Computed values

Compound & Symmetry & Case & Theory & Remark & Result \\
\hline
Al4Se3SCl4 & P3m1 & - & PET-MAD-S 1.6+D3(BJ) (machine-learned potential) & - & isotropic shear modulus μ (Hill approximation) 14.92 GPa; aggregate Young's modulus Y (VRH) 37.87 GPa; C$_{11}$ 78.92 GPa; C$_{12}$ 26.20 GPa; C$_{13}$ 5.74 GPa; C$_{33}$ 37.58 GPa \\
Ag1 Ba1 Tb1 Te3 & Cmcm & neutral vacancy on the Ag sublattice (V$_{Ag}$), 36-atom cell, from the pure elements & SevenNet-l3i5 (machine-learned potential) & not the ground state & defect formation enthalpy ΔH$_f$ 0.3 eV \\
Ca2 O5 Te1 & C2/c & neutral antisite Te on the Ca sublattice (Te$_{Ca}$), 32-atom cell, from the pure elements & MACE-MPA-0 (machine-learned potential) & - & defect formation enthalpy ΔH$_f$ 5.8 eV \\
Ag1 Cu2 La8 & C2/m & (1 1 0)-oriented surface, 9.9 Å film & N12 & - & work function Φ 2.4 eV \\
Te2 W1 & - & Te-site Bi (Bi$_{Te}$) in a sheet, 1 in 24 & HLE17 & - & work function Φ 5.8 eV \\
ZrWCoSi2 & I-4m2 & (100) surface, 5.6 Å film & BEEF-vdW & doubtful: it includes the strain energy of another functional's geometry & E$_{surf}$ 2.1 J/m^2 \\
Ba4S3O & P-43m & - & DFT (PBEsol) & - & B$_0$ 35 GPa \\
Pd2 Ta1 & I4/mmm & (0 0 1)-oriented surface, 4.2 Å film & optB88-vdW & - & work function Φ 5.2 eV \\
Bi2 S2 Te1 & R$\bar{3}$m & - & HSE06+D3 & - & computed minimum vertical band gap 1.904 eV \\
Ca2Ir4ZnGa3 & P-4m2 & - & DFT (LDA) & - & N(E) within ~0.4 eV of E$_F$ 0.387 states/eV per atom \\
Zr6InAl & P4/mmm & Pb substituting for In, 1 in 4 & MACE-MPA-0 (machine-learned potential) & - & substitutional energy 0.3 eV \\
Ba1 Cu1 Sr2 & R3m & neutral vacancy on the Cu sublattice (V$_{Cu}$), 28-atom cell, from the pure elements & hybrid DFT (HSE06) & doubtful: it includes the strain energy of another functional's geometry & defect formation enthalpy ΔH$_f$ -0.3 eV \\
Ag2 Au3 Sn3 & P6$_3$/mcm & - & PET-MAD-S 1.6 (machine-learned potential) & without LO-TO splitting & highest phonon wavenumber at q = 0 (without LO–TO splitting) 149 1/cm \\
Co1 Ti2 W1 & P4/mmm & neutral vacancy on the Ti sublattice (V$_{Ti}$), 32-atom cell, from the pure elements & DFT (PBEsol) & - & defect formation enthalpy ΔH$_f$ 3.5 eV \\
La1 Pb1 & I4$_1$/amd & (0 0 1)-oriented surface, 5.5 Å film & DFT (r2SCAN) & - & work function Φ 2.7 eV \\
FePb2C6N6 & P-3 & sheet, 1 layer & HISS & - & E$_{vac}$ − E$_{VBM}$ 6.1 eV \\